Simulation summary

Task: estimate the DFT-PBEsol result for InGaAlN3 [P21, monoclinic].
Answer: lattice constant a 5.659 Å, length of lattice vector b 5.273 Å, c-axis length 5.663 Å, density ρ 5.747 g/cm³, average nearest-neighbor distance 1.944 Å and interaxial angle β in the conventional cell 119.9 °

Task: estimate the DFT-r2SCAN result for the point defect Mg_Sn (site 1 of 2) in SnSi2Ge3 [P3m1, trigonal] (1 out of 8).
Answer: lattice constant a 4.007 Å, c-axis length 20.30 Å, mean distance between the dopant and its 4 nearest neighbours 2.538 Å and change in cell volume per atom -0.745 %

Q: What does DFT-PBEsol give for the point defect Ga_Ge in MoGeSi [I4mm, tetragonal] (1 out of 9)?
A: The lattice constant a is 3.241 Å, the c-axis length is 8.046 Å, the mean distance between the dopant and its 10 nearest neighbours is 2.672 Å and the change in cell volume per atom is 0.104 %.

Task: estimate the DFT-PBEsol result for the point defect Co_Cr in NaLiCr2F8 [Immm, orthorhombic] (1 out of 6).
Answer: lattice constant a 6.078 Å, length of lattice vector b 6.550 Å, c-axis length 7.124 Å, mean distance between the dopant and its 6 nearest neighbours 1.995 Å and change in cell volume per atom -0.134 %